DFT results

SrFBr (P63/mmc); PBE (remark: without LO-TO splitting); highest-frequency Γ mode without LO–TO splitting 273 cm⁻¹
Al2SeS (R3m); PET-OMAD-S+D3(BJ) (machine-learned potential) (remark: without LO-TO splitting); highest-frequency Γ mode without LO–TO splitting 480 cm⁻¹
2H-chromium diselenide, biaxially strained by +1% in the (0001) plane; LDA (remark: without LO-TO splitting); highest-frequency Γ mode without LO–TO splitting 411 cm⁻¹
Hg2BeTe3 (P3m1); MACE-MPA-0 (machine-learned potential) (remark: without LO-TO splitting); highest-frequency Γ mode without LO–TO splitting 441 cm⁻¹